Calculated properties

amorphous Si3N4 with 4.3 × 10¹⁴ F/cm² and 4.3 × 10¹⁴ NH/cm², reaction N-H* + RuO4 → N-RuO3(OH)*, 1.16 nm² supercell / r2SCAN+rVV10 (remark: a structure isn't fully relaxed; its edge-sharing tetrahedra may be unusually reactive; one patch of a glass that a learned potential made; the slab has a lower form) / length of the new H-O bond in the product: 0.97 Å / length of the new Ru-N bond in the product: 1.99 Å
methylated amorphous SiO2 (a model of SiOCH), with 2.8 Si-CH3 and 1.4 OH per nm², carrying the product of O-H* + Ru(cymene)(chd) → O-Ru(cymene)(chd·H)*, reaction Ru(cymene)(chd·H)* + H2 → RuH(cymene)(chd·H)* + H* (with that H on an atom that held the fragment), 1.45 nm² supercell / r2SCAN+rVV10 (remark: a product has no bond to the surface, and might desorb; one patch of a glass that a learned potential made; other bonds change too; the slab may have a lower form) / length of the new H-O bond in the product: 0.98 Å / length of the new Ru-H bond in the product: 1.59 Å
a-HfO2 with a surface OH coverage of 6.7 per nm², reaction C3H9Si* + H2O → C3H10OSi + H* at a full inhibitor layer of chlorotrimethylsilane (bound by SiMe3Cl + H* → SiC3H9* + HCl; 2.5 per nm²), 1.19 nm² supercell / r2SCAN+rVV10 (remark: one patch of a glass that a learned potential made) / length of the new H-O bond in the product: 0.96 Å
amorphous WO3 with 4.1 OH per nm² (a model of tungsten's native oxide), carrying the product of O-H* + MoO2Cl2 → O-MoO2Cl* + HCl, reaction MoO2Cl* + H2 → MoHOCl(OH)*, 1.46 nm² supercell / r2SCAN+rVV10 (remark: one patch of a glass that a learned potential made; the precursor's own reaction is doubtful) / length of the new H-O bond in the product: 0.97 Å / length of the new Mo-H bond in the product: 1.68 Å
a-Al2O3 with a surface OH coverage of 7.2 per nm², reaction O-H* + MoO2Br2 → O-MoOBr2(OH)*, 1.11 nm² supercell / r2SCAN+rVV10 (remark: one patch of a glass that a learned potential made; the slab has a lower form) / length of the new H-O bond in the product: 0.99 Å / length of the new Mo-O bond in the product: 2.37 Å
a-TiO2 with a surface OH coverage of 4.1 per nm², reaction O-H* + MoO2Cl2 → O-MoOCl2(OH)*, 1.46 nm² supercell / r2SCAN+rVV10 (remark: one patch of a glass that a learned potential made) / length of the new H-O bond in the product: 0.99 Å / length of the new Mo-O bond in the product: 1.84 Å
amorphous MoO3 with 4.1 OH per nm² (a model of molybdenum's native oxide), carrying the product of O-H* + MoO2Cl2 → O-MoO2Cl* + HCl, reaction MoO2Cl* + H2 → MoHOCl(OH)*, 1.46 nm² cell / r2SCAN+rVV10 (remark: one patch of a glass that a learned potential made; the precursor's own reaction is doubtful) / length of the new H-O bond in the product: 0.97 Å / length of the new Mo-H bond in the product: 1.70 Å
a-Ta2O5 with a surface OH coverage of 4.7 per nm², reaction Hacac → acac* + H* (by O-H scission; Hacac = acetylacetone (enol)), 1.27 nm² supercell / r2SCAN+rVV10 (remark: one patch of a glass that a learned potential made; the product is barely a minimum; the slab has a lower form) / length of the new H-O bond in the product: 1.06 Å / length of the new O-Ta bond in the product: 1.99 Å